DFT results

Co2NiSi6 (P-3m1) / vdW-DF-cx / density of states within about 0.2 eV of the Fermi level: 0.234 states/eV per atom
trigonal InAlPSb (#156), +2% equibiaxial strain in (10-10), other strain components zero / DFT-PBE / density of states within about 0.2 eV of the Fermi level: 0.087 states/eV per atom / energy relative to the unstrained cell: 8.266 meV/atom / mean in-plane stress, positive in tension: 2.265 GPa
tetragonal TaSi2 (#139), keeping the WSi2 lattice / optB88-vdW / density of states within about 0.2 eV of the Fermi level: 0.275 states/eV per atom
ThCr2Si2-type BaPd2As2, (001) biaxial strain, ε = +2.4% / DFT-PBE / density of states within about 0.2 eV of the Fermi level: 0.433 states/eV per atom
trigonal Ce2LaO3 (#164) / WC (remark: doubtful) / density of states within about 0.2 eV of the Fermi level: 0.931 states/eV per atom
rhombohedral PtSTe (#160) / optB88-vdW / density of states within about 0.2 eV of the Fermi level: 0.878 states/eV per atom / mean Fermi velocity: 3.285 10⁵ m/s
orthorhombic Ga2AsCl (#31), [001], [010] shear strain component = +2.25% / rev-vdW-DF2 / density of states within about 0.2 eV of the Fermi level: 0.055 states/eV per atom
MgCdZn2O4 (P4mm) / DFT-r2SCAN / density of states within about 0.2 eV of the Fermi level: 0.056 states/eV per atom
L10 NiCu (#123) / WC+SOC (remark: doubtful: the average over energy may be far from the value at the Fermi level itself, and can even change the other way) / density of states within about 0.2 eV of the Fermi level: 1.404 states/eV per atom
GeBiGaS4 (I-4m2) / DFT-PBEsol (remark: doubtful) / density of states within about 0.2 eV of the Fermi level: 0.142 states/eV per atom
orthorhombic ordered W0.5Mo0.5 (#65), +2.4% equibiaxial strain in (100), other strain components zero / DFT-r2SCAN / density of states within about 0.2 eV of the Fermi level: 0.499 states/eV per atom / mean Fermi velocity: 7.726 10⁵ m/s / energy relative to the unstrained cell: 36.83 meV/atom / mean in-plane stress, positive in tension: 14.94 GPa
NbSiC2 (P63mc) / DFT-PBE / density of states within about 0.2 eV of the Fermi level: 0.429 states/eV per atom
monoclinic S (#12) / DFT-PBE (remark: doubtful: the k-mesh, or the interpolation on it, may be too coarse) / density of states within about 0.2 eV of the Fermi level: 0.164 states/eV per atom / mean Fermi velocity: 5.708 10⁵ m/s
α-Ta2C (#164), (0001) biaxial strain, ε = +1% / MS2 / density of states within about 0.2 eV of the Fermi level: 0.234 states/eV per atom / energy relative to the unstrained cell: 4.677 meV/atom / mean in-plane stress, positive in tension: 5.628 GPa
RuNiCuAl2 (I4mm), on the lattice of RuNiAgAl2 / DFT-PBEsol / density of states within about 0.2 eV of the Fermi level: 0.573 states/eV per atom
monoclinic InGa3N2As2 (#6), +1% axial strain in the [010] direction / DFT-PBE / density of states within about 0.2 eV of the Fermi level: 0.127 states/eV per atom / energy relative to the unstrained cell: 0.550 meV/atom / uniaxial stress, positive in tension: 0.956 GPa
Ru3Co (Pmm2), on the lattice of Ru3Pt / DFT-PBEsol / density of states within about 0.2 eV of the Fermi level: 1.130 states/eV per atom / mean Fermi velocity: 3.416 10⁵ m/s / spin polarisation near the Fermi level: 0.46 % / largest spin moment on one atom: 0.815 μB
orthorhombic PbSiCSn (#25), keeping the GeSiCSn lattice / DFT-PBEsol / density of states within about 0.2 eV of the Fermi level: 0.256 states/eV per atom / mean Fermi velocity: 8.586 10⁵ m/s
hcp Pd, +2% equibiaxial strain in (10-10), other strain components zero / DFT-PBEsol / density of states within about 0.2 eV of the Fermi level: 2.377 states/eV per atom / energy relative to the unstrained cell: 14.61 meV/atom / mean in-plane stress, positive in tension: 7.650 GPa
orthorhombic InSbSe4 (#65) / PBE+D3(BJ) / density of states within about 0.2 eV of the Fermi level: 0.529 states/eV per atom
tetragonal Th3Si2 (#127), (100) biaxial strain, ε = -1% / DFT-PBEsol / density of states within about 0.2 eV of the Fermi level: 0.781 states/eV per atom / energy relative to the unstrained cell: 2.751 meV/atom / mean in-plane stress, positive in tension: -1.897 GPa
β′-TaRu, (001) biaxial strain, ε = -1% / DFT-PBEsol / density of states within about 0.2 eV of the Fermi level: 0.999 states/eV per atom / mean Fermi velocity: 5.023 10⁵ m/s
tetragonal Cu2Mn2AsSb (#99), uniaxial strain ∥ [001]: +2.4%, transverse dimensions constant / DFT (LDA) (remark: not the ground state) / density of states within about 0.2 eV of the Fermi level: 0.576 states/eV per atom / spin polarisation near the Fermi level: -37.11 % / largest spin moment on one atom: 3.972 μB
LuBiTi2O6 (P4/mmm) / DFT-r2SCAN / density of states within about 0.2 eV of the Fermi level: 0.597 states/eV per atom